Calculated properties

Q: What does PBEsol give for MoSiC2 (P63mc)?
A: The ΔE_f is 0.3 eV/atom.

Task: estimate the WC result for ordered Hf0.2Zr0.8N (I4/m, tetragonal) (uniaxial [001] strain of -1.5%).
Answer: average DOS within approximately ±0.2 eV of the Fermi level 0.310 states/eV per atom

Q: What does SevenNet-0 (machine-learned potential) give for GeSi5 (P2/m)?
A: The mean atomic volume is 21 A^3/atom.

Task: estimate the PET-OMAD-S (machine-learned potential) result for Co3NiSi8 (Pm-3m, cubic) (-4.5% (110) biaxial strain, out-of-plane dimension fixed).
Answer: energy difference ΔE with respect to the unstrained lattice 73.18 meV per atom and mean in-plane normal stress in the tension-positive convention -23.58 GPa

Task: estimate the r2SCAN result for TiTa5Al2C4 (P3m1).
Answer: average DOS within approximately ±0.4 eV of the Fermi level 0.254 states/eV per atom

Task: estimate the LDA result for Ta4Ru2N3 (C2/m, monoclinic).
Answer: theoretical VBM–CBM gap 0.0 eV

Q: What does SevenNet-l3i5 (machine-learned potential) give for Sn2GeS3 (P-3m1)?
A: The ΔE_f is -0.3 eV/atom.

Task: estimate the LDA result for Mg2HgS2Se (Cm, monoclinic).
Answer: density ρ 4.571 g/cm³, average distance from each atom to its closest neighbor 2.453 Å, cell length a 13.46 Å, unit-cell parameter b 4.095 Å, length of lattice vector c 5.708 Å and conventional unit-cell parameter β 115.1 °